First-principles data

formula & space group & case & functional & remark & result \\
\hline
BaIrRhB2 & I-4m2 & - & HSE & - & near-Fermi-level density of states (DOS, window half-width ≈ 0.4 eV) 0.164 states/eV per atom \\
(100) TiTa2W2Mo4 surface & C2/m & thickness t = 12.8 Å & HSE & doubtful: it includes the strain energy of another functional's geometry & surface energy 3.40 J/m2 \\
Na3BS3 & C2/c & - & HSE & - & calculated widest band gap in the vicinity of the Fermi level 3.657 eV; calculated energy gap between occupied and unoccupied states 3.657 eV \\
Rb3FeO3 & C2/m & Cd substituting for Fe, 1 in 4 & r²SCAN & - & total spin moment per cell 4 μB; largest single-site spin moment (m_max) 3.681 μB \\
HfZr2AuN & P4/mmm & - & HSE & - & incompressibility 177 GPa \\
Mg2V2O7 & C2/m & - & HSE & - & lattice parameter a 6.437 angstrom; b 8.592 angstrom; unit-cell edge length c 4.923 angstrom \\
Cu2GeSeTe2 & Imm2 & - & r²SCAN & - & lattice parameter a 4.237 angstrom; b 12.42 angstrom; unit-cell edge length c 5.707 angstrom; volumetric mass density 5.905 g/cc; ⟨d_NN⟩ 2.474 angstrom; shortest interatomic contact 2.403 angstrom \\
(001) CoNi surface & Pnma & thickness t = 9.9 Å & GGA-PBEsol & - & magnetic moment 1.21 μB/atom \\